Compound & Symmetry & Theory & Computed band gap with spin-orbit coupling [eV] \\
\hline
Ca2Pd4SnSb3 & P-4m2 & r2SCAN & 0.00 \\
Ag$_2$Au$_7$ & P$\bar{6}$2m & r2SCAN & 0.00 \\